| Compound | Space group | System | Functional | DOS within ~0.4 eV of EF [states/eV per atom] |
|---|---|---|---|---|
| OsOCl2 | Immm | O-site N, 1 out of 9 | rVV10 | 0.238 |
| Ga6Hf10C | P-31m | neutral Hf-on-Ga antisite defect, 34 atoms per supercell | r²SCAN | 0.664 |
| Hf5ScN6 | C2/m | N-site P (site 1 of 2), 1 out of 18 | HSE | 0.253 |
| AuO | C2/c | neutral Au vacancy (next to 4 O), 32 atoms per supercell | HSE | 0.176 |
| Y4CS3 | I4/mmm | S-site N (site 1 of 2), 1 out of 12 | GGA-PBEsol | 0.262 |
| WC-type ZrTe | - | Zr-site Na, 1 out of 18 | r²SCAN | 0.390 |
| AgTiZr | Cm | - | r²SCAN | 0.763 |
| TiAl3-type InPd3 | I4/mmm | - | HISS | 0.255 |
| Mo5Nb3CN7 | Pm | neutral C-on-N antisite defect (site 3 of 7), 32 atoms per supercell | GGA-PBEsol | 0.295 |
| In5Ti2 | P4/mbm | Ti-site Hf, 1 out of 8 | r²SCAN+SOC | 0.616 |
| GaCu3Ca2 | P6_3/mmc | neutral Ga vacancy, 36 atoms per supercell | r²SCAN | 0.448 |
| AgRuSrP | P4/nmm | neutral Sr vacancy, 32 atoms per supercell | HSE | 0.274 |